DFT results

Rb3AgBr4 (Pm-3m) | DFT-PBEsol (remark: doubtful: the cell and its end members may not have kept one structure) | E_mix (ref. RbBr and AgBr, both Fm-3m): 121.5 meV atom⁻¹